Simulation summary

V₅Ti (#10) by WC => density of states within about 0.4 eV of the Fermi level 1.629 states/eV per atom
CrTa₂B₆ (#191), carbon substitutional on boron (site 1 of 2), sublattice concentration 1/24 by r²SCAN => density of states within about 0.4 eV of the Fermi level 0.264 states/eV per atom, spin polarisation near the Fermi level 2.82 %, net spin moment of the cell 9.716 μB, largest spin moment on one atom 2.493 μB
CoYSb₂ (#129), neutral vacancy on the yttrium sublattice, 32-atom simulation cell by r²SCAN => density of states within about 0.4 eV of the Fermi level 0.496 states/eV per atom, spin polarisation near the Fermi level -16.66 %, net spin moment of the cell 10.58 μB, largest spin moment on one atom 1.490 μB
Ni₁₂CoFe₃ (#123), copper substitutional on nickel (site 1 of 5), x_Cu = 8.33% by LDA => density of states within about 0.4 eV of the Fermi level 1.153 states/eV per atom, spin polarisation near the Fermi level -64.34 %, net spin moment of the cell 16.57 μB, largest spin moment on one atom 2.739 μB
IrNb₂Ta (#131), neutral vacancy on the tantalum sublattice, 32-atom simulation cell by HSE => density of states within about 0.4 eV of the Fermi level 0.498 states/eV per atom
K2NbSnO6 (Fm-3m) by HLE17 => density of states within about 0.4 eV of the Fermi level 0.550 states/eV per atom
Ti5Se4 (I4/m) by LDA => density of states within about 0.4 eV of the Fermi level 0.750 states/eV per atom
GeSi₆C (#38) by GGA-PBEsol => density of states within about 0.4 eV of the Fermi level 0.150 states/eV per atom
Pt₂SSe₃ (#156), bromine substitutional on selenium (site 1 of 3), x_Br = 8.33% by SCAN => density of states within about 0.4 eV of the Fermi level 0.284 states/eV per atom
PbAgCs₂Cl₆ (#87), sulfur substitutional on chlorine (site 1 of 2), sublattice concentration 1/18 by HSE => density of states within about 0.4 eV of the Fermi level 0.182 states/eV per atom
RuSrBa₂O₆ (#148), chlorine substitutional on oxygen, sublattice concentration 1/24 by r²SCAN (remark: not the ground state) => density of states within about 0.4 eV of the Fermi level 0.305 states/eV per atom, spin polarisation near the Fermi level 98.41 %, net spin moment of the cell 9 μB, largest spin moment on one atom 1.494 μB
La2Ir4NiGe3 (P-4m2), Au substituting for Ir (site 1 of 3), 1 in 12 by r²SCAN => density of states within about 0.4 eV of the Fermi level 0.654 states/eV per atom
Zn₃PtLa₄ (#123), neutral antisite lanthanum on the zinc sublattice (14-fold site), 32-atom simulation cell by GGA-PBEsol => density of states within about 0.4 eV of the Fermi level 0.914 states/eV per atom
La₄Si₃ (#220), calcium substitutional on lanthanum, x_Ca = 12.5% by WC => density of states within about 0.4 eV of the Fermi level 0.738 states/eV per atom
W₂VNb (#216), neutral antisite niobium on the tungsten sublattice (next to 4 V and 4 W), 32-atom simulation cell by HSE12 => density of states within about 0.4 eV of the Fermi level 0.741 states/eV per atom
Co₂Sr₂O₅ (#8), manganese substitutional on cobalt (site 1 of 2), sublattice concentration 1/8 by vdW-DF2 => density of states within about 0.4 eV of the Fermi level 0.512 states/eV per atom, spin polarisation near the Fermi level -44.68 %, net spin moment of the cell 16.76 μB, largest spin moment on one atom 2.742 μB
La₂PTe (#166) by r²SCAN => density of states within about 0.4 eV of the Fermi level 0.418 states/eV per atom
nickel(II) aluminate spinel, cobalt substitutional on nickel, x_Co = 25% by GGA-PBEsol (remark: doubtful: the cells may differ in a second way, such as a distortion that only some of them made, so their differences needn't come from the stated change) => density of states within about 0.4 eV of the Fermi level 0.428 states/eV per atom
PdPtSi (#6), cobalt substitutional on platinum (site 1 of 3), sublattice concentration 1/12 by r²SCAN => density of states within about 0.4 eV of the Fermi level 0.266 states/eV per atom
InPt₅Ge (#123), copper substitutional on platinum (12-fold site), sublattice concentration 1/20 by r²SCAN => density of states within about 0.4 eV of the Fermi level 0.342 states/eV per atom
Ga₂Pt₂Ba (#139), lanthanum substitutional on barium, sublattice concentration 1/5 by GGA-PBEsol => density of states within about 0.4 eV of the Fermi level 0.575 states/eV per atom
Zr₅C₄N (#12) by r²SCAN => density of states within about 0.4 eV of the Fermi level 0.161 states/eV per atom
Sc₂MgGe₂ (#127), neutral carbon in an interstitial position, 30-atom simulation cell by GGA-PBEsol => density of states within about 0.4 eV of the Fermi level 0.378 states/eV per atom
ZnCu₆Pt (#187), silver substitutional on copper (site 1 of 2), sublattice concentration 1/18 by HISS => density of states within about 0.4 eV of the Fermi level 0.245 states/eV per atom
NbAu2 (P6/mmm), Ti substituting for Au, 1 in 18 by r²SCAN => density of states within about 0.4 eV of the Fermi level 0.501 states/eV per atom, spin polarisation near the Fermi level 14.16 %, largest spin moment on one atom 0.971 μB
Zn₃Ni₈Zr (#156), aluminum substitutional on zinc (next to 12 Ni, 1 Zn and 3 Zr), sublattice concentration 1/9 by HSE => density of states within about 0.4 eV of the Fermi level 0.533 states/eV per atom
Ta₃Ti₃Si₄ (#5), indium substitutional on silicon (site 3 of 3), sublattice concentration 1/12 by r²SCAN => density of states within about 0.4 eV of the Fermi level 0.373 states/eV per atom
Al₂TaHf₃C₂ (#156), neutral interstitial carbon, 32-atom simulation cell by GGA-PBEsol => density of states within about 0.4 eV of the Fermi level 0.336 states/eV per atom
Al₂Ga₄Ca₃ (#12), neutral vacancy on the gallium sublattice (4-fold site), 27-atom simulation cell by GGA-PBEsol => density of states within about 0.4 eV of the Fermi level 0.390 states/eV per atom
CdAlAg₁₀ (#12) by r²SCAN => density of states within about 0.4 eV of the Fermi level 0.267 states/eV per atom, energy of mixing from Ag5Al and Ag5Cd in the C2/m structure 1.420 meV/atom
Ir₅Ru₉ (#156), copper substitutional on iridium (site 2 of 5), x_Cu = 20% by HSE12s => density of states within about 0.4 eV of the Fermi level 0.667 states/eV per atom
Hf3Ti2In3 (P63/mcm), neutral Hf-on-Ti antisite, 32-atom cell by r²SCAN => density of states within about 0.4 eV of the Fermi level 0.923 states/eV per atom